R-stacked bilayer MoSe₂ sliding from the AbA BcB to the AbA CaC configuration (under a vertical pressure of 1 GPa, sites lettered from the bottom, anions in capitals) was studied in optB86b-vdW (remark: not checked against measurements), where its cell parameter a (kept at the isolated-layer value) equals 3.291 angstrom, its change in electrostatic potential difference across the slab (vacuum above minus vacuum below) equals 131.0 mV, its magnitude of ΔP_2D/2 on switching (out-of-plane dipole per unit area) equals 0.580 pC/m, its monolayer C11^2D equals 116.4 N/m and its monolayer C12^2D equals 25.3 N/m.
an 8-layer stack of H-MoTe2 in AbA BcB CaC AbA BcB CaC AbA BcB stacking (sites lettered from the bottom, anions in capitals) was studied in LDA (remark: not checked against measurements), where its cell parameter a (kept at the isolated-layer value) equals 3.465 angstrom, its electrostatic potential of the top vacuum region relative to the bottom one equals -489.3 mV and its P_2D (out of plane, positive upward) equals -4.332 pC/m.
a 4-layer stack of MoSi2N4 in AbBcBbA BcCaCcB AbBcBbA BcCaCcB stacking (sites lettered from the bottom, anions in capitals) was studied in optB86b-vdW (remark: not checked against measurements), where its cell parameter a (kept at the isolated-layer value) equals 2.903 angstrom, its areal binding energy per interlayer interface equals 26.88 meV Å⁻², its electrostatic potential of the top vacuum region relative to the bottom one equals 137.2 mV and its P_2D (out of plane, positive upward) equals 1.215 pC/m.
a 5-layer stack of WSe2 in AbA BcB CaC AbA BaB stacking (sites lettered from the bottom, anions in capitals) was studied in r2SCAN+rVV10, where its cell parameter a (kept at the isolated-layer value) equals 3.303 angstrom.